DFT results

Crystal	System	Method	Remark	Quadrupole coupling C_Q of ¹⁷O [MHz]
InGaZnO4 quenched into the amorphous state at 3 K ps⁻¹	O atom (bonded to 1 In and 2 Ga; to 2 In and 1 Ga without the defect; 2.89 Å from the defect) at an O vacancy (charge 0; the missing O was bonded to 1 Ga and 2 Zn; nearest metals Ga at 1.4 Å, Zn at 1.8 Å, Zn at 1.9 Å, Ga at 2.9 Å and Ga at 3.0 Å)	LAK on r2SCAN geometries	such values missed their lab check; a learned potential made the glass; the sign means little, as η is near 1	-3.54